According to HSE06 hybrid DFT, RbAgRh2S4 (space group P-3m1) has a ΔH_f of -0.73 eV atom⁻¹.

At the r2SCAN meta-GGA level, Yb2LuNbO6 (space group P21/c) shows a r2SCAN electronic dielectric constant of 12.87.

At the r2SCAN meta-GGA level, Ir4ZnAl3 (space group Pmmm) shows a density ρ of 14.16 g/cc, an energy relative to competing phases of 7 meV per atom, a cohesive energy of 5.98 eV atom⁻¹ and a N(E_F) of 0.14 per eV per atom.

At the r²SCAN+U level, MnIn2O4 (space group Fd-3m) shows a ΔH_f of -1.95 eV atom⁻¹.